harmonic transition-state theory on r2SCAN+rVV10//rev-vdW-DF2 gives the dissociation of adsorbed SiHCl₃ into adsorbed SiCl₃ and H on Mo-covered, Si-terminated tetragonal MoSi₂(112) (19.4 Mo nm⁻²) (surface cell area 1.24 nm²) (remark: the same calculation in rev-vdW-DF2 missed its lab check on clean surfaces' barriers; the path may rise further; only an estimate, as no saddle converged; may be too fast, as any rise to the separated fragments isn't counted; further bonds break past the saddle) a log10 γ at 300 °C, γ = reaction probability per gas-surface collision of 0.0.
r2SCAN with a full core hole predicts that an O atom (neighbours Ga at 1.91 Å (which has 4 O), Zn at 1.97 Å (4 O), Zn at 2.03 Å (4 O), Zn at 2.03 Å (4 O)) in non-crystalline Ga-Zn oxide of metal composition Ga:Zn = 1:5 (defect-free, melt-quenched sample 1, broadened by 1 eV, energy scale aligned to the experimental peak of ZnO) (remark: such values missed their lab check; a learned potential made the glass) has an O K-edge absorption threshold (taken at a cross-section of 0.25 Mb) of 532.65 eV, an intensity-weighted mean energy of the O K-edge absorption (528–548 eV) of 538.37 eV, a location of the 1st of 3 maxima in the O K-edge absorption cross-section of 535.9 eV, an E_peak (O K-edge XAS, 2nd of 3 peaks) of 537.6 eV and an O K-edge absorption peak energy (3rd of 3 peaks) of 543.9 eV.
HSE06-D3//r2SCAN+rVV10 gives WCl₅/r-TiO₂(110) (clean) (coverage 0.87 per nm², reacted: split into WCl3 (on O and Ti) and 2 × Cl (on Ti), 2 W-Cl bonds opened) (remark: not checked against measurements; depends on the slab's thickness; other products may be lower) an energy change on reactive adsorption of the gas-phase molecule (negative if exothermic) of -3.59 eV.
ωB97M-V/SMD//B3LYP-D4 gives the aqueous cleavage of the Ge-O bond of Ge(OH)3-OGe(OH)3 (a cluster model of GeO2) by HF2⁻ (4 further explicit waters, etchant at 1 mol/L, associative path) (remark: this method missed its lab check) a Gibbs free energy of activation ΔG‡ at 25 °C for the greatest climb from the reactants or any previously reached minimum of 23.1 kJ mol⁻¹, a common logarithm of the transition-state theory (TST) rate per bond per second in 1 molar etchant at 25 °C of 8.7 and a per-bond log_10(k_TST/L mol⁻¹ s⁻¹) at 25 °C in the dilute limit of 8.7.